Calculated properties

The recoil ejection of F from the surface of F-modified monolayer MoS₂ (1.4 F/nm²) (1.40 nm² slab at 0 K, outermost F launched along the outward normal, 1 bond to substrate S) was studied in DFT (r2SCAN), where its F–S internuclear separation for the bond holding it to the surface before the recoil is applied equals 1.68 angstrom, its Bader charge on the kicked F atom before the kick equals -0.62 e and its mean Bader charge ⟨q_S⟩ of its bonding partners before the recoil equals 0.54 e.